formula & space group & method & remark & magnetic moment [μB per atom] \\
\hline
Mg3SeS2 & Immm & r2SCAN+rVV10 & - & 0.00 \\
Li$_{2}$GeO$_{3}$ (lithium metagermanate) & Cmc2$_{1}$, #36 & r2SCAN & - & 0.00 \\
Ca$_{2}$Hf$_{7}$O$_{16}$ & R$\bar{3}$, #148 & PBE0 & - & 0.00 \\
Co$_{4}$InAs$_{3}$ & Imm2, #44 & r2SCAN+rVV10 & - & 0.04 \\
ZrCu$_{7}$Al$_{5}$ & Imm2, #44 & r2SCAN & - & 0.00 \\
MgNi$_{5}$As$_{2}$ & Immm, #71 & r2SCAN & - & 0.00 \\
CaTm$_{2}$O$_{4}$ & Pnma, #62 & HSE06 & 4f moments left out & 0.00 \\
Li$_{2}$HgO$_{2}$ & I4/mmm, #139 & HSE06 & - & 0.00 \\